Computed values

According to AM05, In4C2SSe in I-4 has a theoretical min. direct gap of 0.476 eV.

At the HLE16 level, CsKRb2Li4Te4 in I4mm (under biaxial strain of +1.5% in the (001) plane) shows a theoretical min. direct gap of 3.665 eV.